DFT (LDA) gives the Hg(In) defect in Ta-In compound Ta7In (space group Cmmm) (25% Hg doping) a N(E) within ~0.4 eV of EF of 0.839 states/eV per atom.
DFT-HSE06 predicts that NbRuPt2 (space group P4/mmm) has a N(E) within ~0.4 eV of EF of 0.459 states/eV per atom, a G_VRH of 159.8 GPa, a Hill-averaged Young's modulus of 406.9 GPa, a single-crystal elastic constant C11 of 458.6 GPa, a single-crystal elastic constant C12 of 222.2 GPa and a single-crystal elastic constant C13 of 215.2 GPa.